Crystal	Symmetry	Functional	Volume per atom [Å^3/atom]
Y4Pd12P	Im-3m	DFT (r2SCAN)	17.2